First-principles data

HSEsol predicts that rock salt calcium sulfide (space group Fm3̄m, cubic) has a cell length a of 5.646 Å. As measured, CaS (Fm-3m) has a = 5.68 Å (NaCl type, 298 K).